* Be4As2O in I-42d: r2SCAN+rVV10 heat of formation -0.75 eV/atom
* Mg4InGa7Te16 in P1: HSE06 hybrid DFT theoretical bandgap energy 1.31 eV
* CrRh2Ir4 in C2/m: r2SCAN meta-GGA heat of formation -0.10 eV/atom
* NaCa3Zr4N8 in R-3m: r2SCAN meta-GGA incompressibility 162 GPa
* Ti2B2O7 in C2/c: HSE06 hybrid DFT theoretical Eg (direct) 4.09 eV
* Pd3Cu in P-3m1: r2SCAN meta-GGA theoretical density 11.22 g cm⁻³, energy above the lowest-energy combination of other phases 15 meV per atom, cohesive energy 4.09 eV/atom, density of states at the Fermi energy 1.11 per eV per atom
* Ra2MgMoO6 in Fm-3m: HSE06 hybrid DFT theoretical bandgap energy 3.49 eV
* CaAl2ThO6 in Pmn21: r2SCAN meta-GGA atomic volume 10.5 A^3/atom
* gamma-calcium orthosilicate in Pnma: DD-r2SCANH theoretical bandgap energy 7.88 eV
* TiIrGe in F-43m: r2SCAN meta-GGA modulus of elasticity in shear 52 GPa, elastic modulus 143 GPa
* Zr7C2N6(100) slab in P4332: GGA-PBEsol work function 3.15 eV
* PdTiF8(10-1) slab in C2: r2SCAN+rVV10 ionization potential (semilocal DFT) 9.70 eV, electron affinity at the semilocal level 7.95 eV
* NaBa2SrCaB3N6 in C2/m: HSE06 hybrid DFT heat of formation -1.05 eV/atom
* Sr2PtO4 in Pbca: r2SCAN meta-GGA incompressibility 133 GPa
* KH2S3 in P1: r2SCAN+rVV10 single-particle level of the hole polaron measured from the VBM 1.50 eV, energy gain upon hole self-trapping 0.60 eV
* Ta3B2 in P4/mbm: r2SCAN meta-GGA incompressibility 273 GPa